DFT-r2SCAN predicts that AlIn3Sb2Bi2 [Fmm2] has an average distance from Al to its 4 nearest neighbors of 2.728 Å.
DFT-PBEsol predicts that LaCuAlGa$_{2}$ [Fmm2, #42] has an average distance from Al to its 4 nearest neighbors of 2.581 Å.
DFT-r2SCAN gives AlInSSe$_{2}$ [Cc, #9] an average distance from Al to its 4 nearest neighbors of 2.378 Å and an average distance from In to its 4 nearest neighbors of 2.572 Å.
DFT-r2SCAN gives InAlGaP$_{3}$ [Cc, #9] an average distance from Al to its 4 nearest neighbors of 2.373 Å and an average distance from Ga to its 4 nearest neighbors of 2.377 Å.
DFT-r2SCAN gives orthorhombic InAlGa2P2Bi2 [Amm2, No. 38] an average distance from Al to its 4 nearest neighbors of 2.595 Å.
DFT-r2SCAN predicts that Ca$_{3}$AlGaAs$_{4}$ [C2, #5] has an average distance from Al to its 4 nearest neighbors of 2.467 Å and an average distance from Ga to its 4 nearest neighbors of 2.485 Å.
DFT-HSE06 gives InAl3GaPAs4 [Cm] an average distance from Al to its 4 nearest neighbors of 2.447 Å and an average distance from Ga to its 4 nearest neighbors of 2.461 Å.